InGaZnO4 in the amorphous state, In atom (bonded to 6 O at 2.11 to 2.56 Å), quenched, defect-free, sample ID 5 / HSE06 on r²SCAN geometries (remark: such values missed their lab check, which had only other elements; a learned potential made the glass) / ¹¹⁵In quadrupolar coupling constant C_Q 150 MHz